[HSE06 on r2SCAN geometries] non-crystalline In–Ga–Zn oxide with [In]:[Ga]:[Zn] = 2:3:1, O atom (bonded to 1 In and 2 Ga; 2.70 Å from the defect) at an O vacancy holding two H (charge +2; as one H on metal and a hydroxyl; the missing O was bonded to 1 In and 2 Ga; nearest metals Ga at 1.9 Å, In at 1.9 Å, Ga at 3.1 Å, Ga at 3.2 Å and Ga at 3.6 Å) (remark: such values missed their lab check; a learned potential made the glass; includes a lasting rearrangement of the glass): ¹⁷O QCC (C_Q) = 5.96 MHz
[r2SCAN ΔSCF on r2SCAN+rVV10 geometries] bare RuAl(110), surface Ru atom (bonded to 6 Al and 4 Ru, and to Ru of the adsorbate; level with the adsorbate-free surface's top heavy atom) beside intact adsorbed RuCp2, coverage 1.00 per nm² (remark: its lab check passed, but had no case like this; partly dissociated, with a bond stretched by over 18%; its calibration, in a metal, may not carry over; at best metastable, as a reacted form is lower): binding energy of the Ru 3d5/2 photoemission line (zero at the Fermi level, calibrated using one measured line) = 278.83 eV
[r2SCAN meta-GGA] Ni₂Al₃ (space group P3̄m1, No. 164), diffusion of interstitial B, ground state B on an Ni site with that Ni atom ejected, highest saddle for diffusion in the (001) plane, B coordinated by 3 Ni and 3 Al, host Al relaxed off lattice sites: net Bader charge of boron = -1.21 e, QTAIM atomic basin volume of B = 13.6 Å3
[r2SCAN+rVV10] amorphous Si₃N₄ functionalized with NH₂ (4.3/nm²) and NH (4.3/nm²), etch step (*N)3Si(OH) + H2O(g) → (*N)2Si(OH)2 + *NH (H2O breaking the Si-N back bond), Si site with initial bond lengths Si-O 1.65 Å and Si-N 1.74, 1.75, 1.77 Å, breaking the 1.77 Å bond, 1.16 nm² cell (remark: not checked against measurements; one patch of a glass that a learned potential made; one site of one small amorphous model; the surface is metastable, as it has a lower form): ΔE_ads prior to reaction (< 0 when bound) = -0.66 eV, relative energy of the product at the best site found (separated reactants as zero) = -0.81 eV